At the BEEF-vdW level, neutral iron on the niobium site (Fe_Nb) in tetragonal NbFe2Pd (P4/mmm, no. 123) (periodic cell with 32 atoms) shows a near-Fermi-level density of states (DOS, window half-width ≈ 0.4 eV) of 0.822 states/eV per atom, a spin polarisation in the vicinity of the Fermi level of -78.26 %, a total spin magnetic moment of the cell of 28.67 μB and a maximum local spin moment of 2.901 μB. According to BEEF-vdW, neutral cadmium on the lead site (Cd_Pb) in monoclinic PbCd3S4 (Pm, no. 6) (32-atom supercell, elemental reference states) (remark: doubtful: it includes the strain energy of another functional's geometry) has a defect formation energy of -0.8 eV.